amorphous SiO2 with 4.1 OH per nm², Hf(NO3)4 adsorbed, 1.45 nm² cell | transition-state theory on HSE06-D3(BJ)//r²SCAN+rVV10 (remark: not checked against measurements; one patch of a glass that a learned potential made; the slab has a lower form) | Arrhenius parameter Ea of molecular desorption at 250 °C: 1.34 eV | lg(k_des/s⁻¹), molecular desorption, T = 150 °C: 4.7 | lg(k_des/s⁻¹), molecular desorption, T = 250 °C: 7.8 | lg(k_des/s⁻¹), molecular desorption, T = 350 °C: 9.8 | lg(k_des/s⁻¹), molecular desorption, T = 450 °C: 11.3